Calculations on CsO6Te2 (R-3m) with r2SCAN meta-GGA yield a net magnetic moment μ of 0.00 Bohr magnetons per atom. With r2SCAN meta-GGA, we obtain for Al8KNaPt4 (P3m1) a net magnetic moment μ of 0.00 Bohr magnetons per atom. With r2SCAN+rVV10, we obtain for Ag4CsI5 (P213) a net magnetic moment μ of 0.00 Bohr magnetons per atom. Calculations on AlLaO5Sr2 (C2) with r2SCAN0 yield a net magnetic moment μ of 0.00 Bohr magnetons per atom. Calculations on BaHf6Ta2Sb4S24 (C2/m) with r2SCAN meta-GGA yield a net magnetic moment μ of 0.00 Bohr magnetons per atom. Calculations on Cs4O9Pt3Te2 (P31m) with r2SCAN+rVV10 yield a net magnetic moment μ of 0.00 Bohr magnetons per atom. Calculations on WNiPd (Pmmn) with r2SCAN meta-GGA yield a net magnetic moment μ of 0.00 Bohr magnetons per atom. With r2SCAN meta-GGA, we obtain for AsGaO4Sr3Zn (P4/nmm) a net magnetic moment μ of 0.00 Bohr magnetons per atom. Calculations on Co3Pd2Ru (R3m) with r2SCAN meta-GGA (remark: the magnetic order is undecided) yield a net magnetic moment μ of 0.25 Bohr magnetons per atom. With r2SCAN+U, we obtain for O12PtTi5 (P-421m) a net magnetic moment μ of 0.00 Bohr magnetons per atom. Calculations on Ag24Ca7F48Li (Cm) with r2SCAN meta-GGA yield a net magnetic moment μ of 0.01 Bohr magnetons per atom. Calculations on KSc4Zr4Nb2C9F2 (R3m) with r2SCAN+rVV10 yield a net magnetic moment μ of 0.00 Bohr magnetons per atom. Calculations on PrRu2B2 (Fddd) with r2SCAN meta-GGA (remark: 4f moments left out) yield a net magnetic moment μ of 0.00 Bohr magnetons per atom. Calculations on BiO6Si2Tl (C2/c) with r2SCAN meta-GGA yield a net magnetic moment μ of 0.00 Bohr magnetons per atom. Calculations on Fe6AlSb3 (P63/m) with r2SCAN meta-GGA yield a net magnetic moment μ of 1.62 Bohr magnetons per atom. Calculations on SrTa4O11 (P6322) with r2SCAN meta-GGA yield a net magnetic moment μ of 0.00 Bohr magnetons per atom.